Computed values

Calculations on monoclinic InPtBa (C2/m, no. 12) with r2SCAN yield a CIE L* of 76, a CIE 1976 a* coordinate of -1, a b* (CIELAB color) of 6 and a CIELAB chroma C* of 6.

Calculations on tetragonal Ga<sub>2</sub>InZn<sub>6</sub> (P4/mmm, no. 123) with r2SCAN yield a principal EFG component V<sub>zz</sub> at the In site of 5.35 ×10²¹ V/m², an In-site field-gradient asymmetry parameter of 0.00, an In quadrupolar coupling magnitude of 99.9 MHz, a position of the highest-frequency peak in the indium NQR spectrum of 16.7 MHz, a principal EFG component V<sub>zz</sub> at the Ga site of -2.38 ×10²¹ V/m² and a Ga-site field-gradient asymmetry parameter of 0.00.